DFT results

Crystal & System & Functional & Remark & Principal ²⁷Al hyperfine value (smallest in size) [MHz] & Principal ²⁷Al hyperfine value (middle in size) [MHz] & Principal ²⁷Al hyperfine value (largest in size) [MHz] \\
\hline
sapphire (aluminium oxide) & pair made of nitrogen on the oxygen site and nitrogen on the oxygen site, charge +2, spin 1, about C1 symmetry, nucleus: Al with 5 O at 1.85 to 1.97 Å and 1 N at 2.01 Å, 2.79 Å from the atom with the most spin & HSE & the isotropic part lacks core polarization & 23.4 & 23.7 & 36.1 \\